With HSE06 on r2SCAN geometries, we obtain for an O atom (bonded to 2 Ga and 1 Zn; 3.16 Å from the defect) at an O vacancy holding one H (charge -1; as H on metal; the missing O was bonded to 2 In and 1 Ga; nearest metals Ga at 1.9 Å, In at 2.0 Å, In at 2.2 Å, Zn at 3.3 Å and Zn at 3.4 Å) in low-density amorphous InGaZnO4 (4.75 g/cm³) (remark: such values missed their lab check; a learned potential made the glass; the structure isn't a minimum in HSE06; metals trap two of the electrons, and in HSE06 such forms are almost never as stable as charge +1) a ¹⁷O QCC (C_Q) of 6.05 MHz.